First-principles data

Sn2AsS (R-3m), -2.4% uniaxial strain along [11-20] / DFT (PBEsol) / volume: 23.2 Å³/atom
Zr2Cr3Ir (#166) / DFT (r2SCAN) (remark: without LO-TO splitting) / highest zone-center phonon frequency: 320 cm-1
Fr2CuAgO4 (Amm2) / hybrid DFT (HSE06) / theoretical band gap: 2.76 eV
K2AlTlI6 (#146) / MVS / mean electron effective mass: 0.54 m_e
ScGaAlN3 (#156), -1% uniaxial strain along [1-100] / hybrid DFT (HSE06) / theoretical smallest direct gap: 3.194 eV
Co3NiSi8 (#221) / r²SCAN+rVV10 / volume: 12.5 Å³/atom
nickel tungstate (NiWO4) (#13), +1.5% biaxial strain in the (010) plane, other dimensions held / LDA+U (remark: not the ground state) / net magnetic moment: 0.33 μB/atom
Ca2N2F (#15) / DFT (PBEsol) (remark: without LO-TO splitting) / highest zone-center phonon frequency: 1269 cm-1